formula & case & theory & remark & d_min(O_ads-Ti_surf) [Å] \\
\hline
OH on O-terminated TiN(111), with 1 ML O in the next-layer N sites and 1/3 of the O atoms capped by H & molecular adsorption, coverage 1.08 nm⁻² & rev-vdW-DF2 & an idealized termination; at best metastable, as a reacted form is lower in r2SCAN+rVV10; a bond of the surface opens & 1.82 \\